| Compound | Space group | Functional | Remark | Maximum zone-center phonon frequency (no LO-TO splitting) [cm⁻¹] |
|---|---|---|---|---|
| PdNi₄Co₃ | P2/m, no. 10 | PET-OMat-S (machine-learned potential) | without LO-TO splitting | 265 |